| Crystal | Space group | Theory | Result |
|---|---|---|---|
| AgSr2Sb | Amm2, No. 38 | r2SCAN+rVV10 | wavelength at the reflectance minimum 520 nm; reflectance R(λ_dip) 31 % |
| RbFrAt2O6 | Pm, No. 6 | r2SCAN + SOC | magnitude of the valence-band spin splitting 250 meV; VB spin-splitting coefficient α 1.4 eV Å; energy separation of the spin-split conduction bands 540 meV; spin-splitting parameter α of the conduction band 2.7 eV Å |
| RbCoF3 (rubidium cobalt fluoride) | Cmcm, No. 63 | r2SCAN+U | average QTAIM charge of Rb 0.91 e; average QTAIM charge of Co 1.53 e; average QTAIM charge of F -0.81 e |
| AlGa2Ti4Ge5 | I-4m2, No. 119 | r2SCAN | reflectivity (450 nm) 49 %; reflectivity (550 nm) 53 %; reflectivity (633 nm) 52 %; reflectivity (650 nm) 52 % |
| Zn2SnSiAs4 | I-4 | r2SCAN | B/G 1.68; compressional wave velocity 4.90 km s⁻¹; sound velocity vT (shear mode) 2.82 km s⁻¹; average sound velocity 3.13 km s⁻¹; Debye temp. 326 K; minimum lattice thermal conductivity κ_min 0.72 W m-1 K-1 |
| Na6CoCl8 | R-3m | r2SCAN+U | TN 0.28 K; mean-field ordering temperature 0.83 K; Weiss temperature θW -2.5 K; energy width of the spin-wave spectrum 0.28 meV; maximum magnon velocity 0.24 km s⁻¹ |
| RbH3As4O12 | P1, No. 1 | r2SCAN | average QTAIM charge of Rb 0.92 e; average QTAIM charge of H 0.65 e; average QTAIM charge of As 2.87 e; average QTAIM charge of O -1.20 e |
| Al12CoFe | Amm2, No. 38 | r2SCAN | 3d-projected electron count per Fe site in the occupied bands 7.2; iron 3d band centre (filled states only, Fermi level at zero) -2.06 eV; 3d-projected electron count per Co site in the occupied bands 8.1; cobalt 3d band centre (filled states only, Fermi level at zero) -2.46 eV; 3p-projected electron count per Al site in the occupied bands 2.1; aluminum 3p band centre (filled states only, Fermi level at zero) -4.65 eV |
| ZrBr4 (zirconium tetrabromide) | C2/c, No. 15 | HSE06 | theoretical energy band gap 3.61 eV |
| C5H12BrNO | P21/m | r2SCAN+rVV10 | 2p-projected electron count per N site in the occupied bands 3.3; occupied N 2p band centre relative to the VBM -7.15 eV; 4p-projected electron count per Br site in the occupied bands 5.7; occupied Br 4p band centre relative to the VBM -0.22 eV |
| Rh2RuCr3 | P4/mmm, No. 123 | r2SCAN | electronic DOS at the Fermi energy 1.08 per eV per atom |
| Zr6C2NSe3 | C2/m, No. 12 | r2SCAN | imaginary part of the dielectric constant due to interband transitions at 3 eV 11; imaginary part of the dielectric constant due to interband transitions at 5 eV 10 |
| Ga2Ba4O7 | P21/c, No. 14 | r2SCAN | ρ_calc 5.85 g/cm³ |
| RbKCeCl6 | P-31c | r2SCAN+rVV10 | ΔHf -2.32 eV atom⁻¹ |
| CoFeY2Ge2C | Cm, No. 8 | r2SCAN | elastic constant C46 6.5 GPa |
| K2AgYBr6 | P21/c | r2SCAN+rVV10 | average QTAIM charge of K 0.85 e; average QTAIM charge of Ag 0.56 e; average QTAIM charge of Y 2.08 e; average QTAIM charge of Br -0.72 e |
| Ga4Pt5Ca2 | Fmmm, No. 69 | r2SCAN | dNN(Pt–Ga) 2.48 angstrom; dNN(Ca–Ga) 3.21 angstrom |
| CuPS4 | C2/c, No. 15 | r2SCAN+rVV10 | energy above hull (E_hull) 51 meV/atom; cohesive energy (E_coh) 3.53 eV atom⁻¹; ρ_calc 2.56 g/cm³ |
| LaAgOS (lanthanum silver oxysulfide) | P4bm, No. 100 | r2SCAN | average QTAIM charge of Ag 0.31 e; average QTAIM charge of La 2.07 e; average QTAIM charge of O -1.34 e; average QTAIM charge of S -1.04 e |
| SnAlAu4Mg2 | R-3m, No. 166 | r2SCAN | N(EF) with SOC 0.27 per eV per atom |
| PtOF2 | Pca21, No. 29 | r2SCAN+rVV10 | average QTAIM charge of Pt 1.86 e; average QTAIM charge of O -0.84 e; average QTAIM charge of F -0.51 e |
| W2NiLa2Ra2O12 | R-3m, No. 166 | r2SCAN+U | dNN(W–O) 1.85 angstrom; dNN(Ni–O) 2.05 angstrom; dNN(La–O) 2.61 angstrom; dNN(Ra–O) 2.89 angstrom |
| Cs2NaAlCl6 | Fm-3m | r2SCAN+rVV10 | dNN(Al–Cl) 2.34 angstrom; dNN(Na–Cl) 2.75 angstrom; dNN(Cs–Cl) 3.61 angstrom |
| Bi2Tl3I9 | P21/c, No. 14 | r2SCAN+rVV10 | dNN(Bi–I) 2.95 angstrom; dNN(Tl–I) 3.45 angstrom |
| In5S5Br | Pmn21, No. 31 | r2SCAN shifted to the HSE06 gap | theoretical energy difference ΔE (absorption onset minus band gap) 0.17 eV; direct absorption onset at α = 10 μm⁻¹ 2.89 eV; direct optical absorption coefficient α at λ = 589 nm 2.3 per μm; ideal PCE at 0.5 μm absorber thickness (direct transitions only) 21.1 % |
| Rb2Ag2VTe4 | C222 | r2SCAN+rVV10 | N(EF) with SOC 0.26 per eV per atom |
| LaSr2NaSe4 | P2/m, No. 10 | HSE06 | theoretical energy band gap 2.24 eV |
| Ruddlesden–Popper SnCs2I2Cl2 | - | r2SCAN+rVV10 | shear modulus G 6.8 GPa; Young's modulus of elasticity 18.1 GPa; Poisson's ratio 0.33; ρ_calc 4.06 g/cm³; incompressibility K 17.4 GPa; universal anisotropy index A^U 4.9 |
| NaGe2N3 | Cmc21, No. 36 | r2SCAN | shear modulus G 85.5 GPa; Young's modulus of elasticity 216 GPa; Poisson's ratio 0.26; ρ_calc 4.78 g/cm³; incompressibility K 152 GPa; universal anisotropy index A^U 0.26 |
| Th3P4 | I-43d | r2SCAN | average electron effective mass 0.35 mₑ |
| AgRhSc6 | I4/mmm, No. 139 | r2SCAN | bulk resistivity times mean free path along the axis where the product is largest 106 ×10⁻¹⁶ Ω m² |
| MgRh3S6O24 | R3, No. 146 | r2SCAN | dNN(S–O) 1.44 angstrom; dNN(Rh–O) 1.97 angstrom; dNN(Mg–O) 2.04 angstrom |